DFT results

Formula & Symmetry & Theory & Result \\
\hline
hexagonal LiZnSi & P-6m2 & DFT-r2SCAN & mean atomic volume 15 Å³ per atom \\
tetragonal LiSrN & P4/nmm & DFT-HSE06 & calculated bandgap 1.8 eV \\
tetragonal TlBa₂CuO₄ & P4/mmm & DFT-r2SCAN & magnetization M 0.0 μ_B/atom \\
trigonal ScZrMo₂C₄ & P-3m1 & DFT-PBEsol & ΔHf -0.5 eV/atom \\